DFT results

the gas-phase ion-pair formation e⁻ + SeO2Br2 → SeO2Br⁺ (rearranged) + Br⁻ + e⁻
functional: ωB97M-V//ωB97X-D3(BJ)
remark: not checked against measurements
minimum energy thermochemically required for the reaction at 0 K: 7.06 eV

gas-phase ion-pair formation e⁻ + BMeBr2 → BBr2⁺ + CH3⁻ + e⁻
functional: ωB97M-V//ωB97X-D3(BJ)
remark: not checked against measurements
minimum energy thermochemically required for the reaction at 0 K: 11.53 eV